Simulation summary

AlSb0.1875As0.8125/GaAs (substrate: AlSb0.1875As0.8125(001)) | HSE06 with spin–orbit coupling | electron barrier from the first layer into the second -0.255 eV | hole barrier from the first layer into the second -0.364 eV | calculated first layer's gap 1.65 eV | calculated second layer's gap 1.03 eV
rhombohedral Bi₂Te₂Se(0001) on top of orthorhombic Sb₂S₃(100) | r2SCAN+rVV10 | work of separation 0.216 J/m² | shortest distance across 3.57 Å | interface dipole -0.0725 eV
Ibam Ba2ZnAs2(010) on Fddd Sc2Te3(001) | r2SCAN+rVV10 with HSE06 band edges | valence offset (film less substrate) -0.240 eV | conduction offset (film less substrate) 0.548 eV
cubic NiAl(110) on top of orthorhombic Cu₃PSe₄(010) | r2SCAN+rVV10 (remark: this method failed a lab check: work of separation) | work of separation 1.49 J/m²